DFT results

formula	symmetry	case	method	lattice constant a [Å]	lattice constant c [Å]	density [g/cm³]	mean distance to the nearest neighbour [Å]	shortest distance from Zn to its first shell of neighbours [Å]	longest distance from Zn to its first shell of neighbours [Å]
MgZnTe$_2$	#115	+1% biaxial strain in the (001) plane	DFT-PBEsol	4.445	6.248	4.640	2.688	2.659	2.659